First-principles data

reaction RuH2(PF3)4(g) + 4 N2O(g) → Ru(s) + 4 POF3(g) + H2(g) + 4 N2(g)
functional: rev-vdW-DF2
remark: this method missed its lab check, putting depositions too far uphill
reaction energy from total electronic energies: -10.06 eV
ΔrG at 200 °C, pi = 1 bar for every gas: -12.88 eV
ΔrG at 300 °C, pi = 1 bar for every gas: -13.41 eV
ΔrG at 400 °C, pi = 1 bar for every gas: -13.94 eV

reaction MoO2F2(g) + 1/4 (CH3)3CNH2(g) → Mo(s) + CO2(g) + 1/4 NH3(g) + 2 HF(g)
functional: r²SCAN+rVV10//rev-vdW-DF2
remark: this method missed its lab check, putting depositions too far uphill
reaction energy from total electronic energies: 1.83 eV
ΔrG at 200 °C, pi = 1 bar for every gas: 0.56 eV
ΔrG at 300 °C, pi = 1 bar for every gas: 0.31 eV
ΔrG at 400 °C, pi = 1 bar for every gas: 0.05 eV